Ni2CuMg3 (P-3m1) / DFT-LDA / calculated band-gap energy 0.0 eV